* monoclinic BiBaO3 (C2/m): HSE12s calculated band gap 1.06 eV
* Pt2Nb3 (I4/mmm): r²SCAN-L volume 16.8 Å³ per atom
* ordered Hf0.5Zr0.25Ti0.25N (Pmmm): PBEsol+DMFT largest lasting moment of a d shell in the paramagnet 0.145 μB, largest instantaneous moment of a d shell 1.441 μB, mass enhancement of the quasiparticles 1.111
* Ni3Fe5 (R32): PBEsol transverse speed of sound in a polycrystal 2.669 km/s, elastic Debye temperature 400.4 K
* ZnSrSbH (P3m1): PBEsol static dielectric constant 17.6
* InLaF6 (Fm-3m), +2% biaxial strain in the (001) plane: r2SCAN density 3.441 g/cm³, mean distance to the nearest neighbour 2.122 Å, shortest distance from F to its first shell of neighbours 2.071 Å, longest distance from F to its first shell of neighbours 2.384 Å, strain normal to the (001) plane -0.359 %
* Sr3Ca3GeO8 (C2/m), +3% biaxial strain in the (001) plane, other dimensions held: PBEsol lowest optical phonon at the zone centre (negative if imaginary) 56.45 cm⁻¹, mean electronic relative permittivity 3.713, long-wavelength refractive index (mean over directions) 1.927
* SnBaSeTe (Pmm2): r2SCAN mean electron effective mass 0.43 electron masses